Simulation summary

* rhombohedral NiO2 (nickel dioxide) [R-3m, no. 166], +2.4% biaxial strain in the (0001) plane: PBE+D3(BJ) (remark: doubtful) electron effective mass 1.03 electron masses
* rutile titanium dioxide [P42/mnm, no. 136], +2.4% biaxial strain in the (110) plane, other dimensions held: DFT (PBE) (remark: doubtful) electron effective mass 0.94 electron masses; vs lab value: unstrained TiO2 (anatase, I41/amd): electron mass = 1 m_e (approximate)
* monoclinic ZrCl4 (zirconium tetrachloride) [P2/c, no. 13]: GLLB-SC electron effective mass 2.79 electron masses
* W2Mo2S3Te5 [Pm], -0.75% uniaxial strain along [100]: optB88-vdW electron effective mass 0.74 electron masses
* rhombohedral ordered ZnS0.6Se0.4 [R3m, no. 160], +3% shear strain between [11-20] and [1-100]: DFT-LDA electron effective mass 0.14 electron masses
* rhombohedral MgScGaO4 [R3m, no. 160], +1.6% biaxial strain in the (0001) plane: DFT-LDA electron effective mass 0.41 electron masses
* cubic Rb2AgSbCl6: r2SCAN meta-GGA electron effective mass 0.36 electron masses
* rhombohedral Cu2Cd3P10 [R3m, no. 160], +0.5% uniaxial strain along [1-100]: WC (remark: doubtful) electron effective mass 0.23 electron masses
* rhombohedral Cs5AuSb2 [R-3m, no. 166]: DFT (PBE) electron effective mass 0.20 electron masses
* BaSrHf2O6 [P4/mmm], +1% uniaxial strain along [010]: r2SCAN meta-GGA electron effective mass 0.49 electron masses
* trigonal Mg2PI [P3m1, no. 156]: DFT-LDA electron effective mass 0.34 electron masses
* orthorhombic SrZnF4 [Cmc21, no. 36]: r2SCAN meta-GGA electron effective mass 0.54 electron masses
* rhombohedral ordered Sn0.5Si0.5P [R3m, no. 160]: GLLB-SC electron effective mass 0.35 electron masses
* tetragonal lead titanate, +1.6% uniaxial strain along [110]: optB88-vdW (remark: doubtful) electron effective mass 0.77 electron masses
* monoclinic TaNbO5 [P2/m, no. 10]: DFT (PBEsol) (remark: doubtful) electron effective mass 0.64 electron masses
* Pb2SbNbO6 [Amm2], +0.8% biaxial strain in the (001) plane: DFT (PBEsol) electron effective mass 0.57 electron masses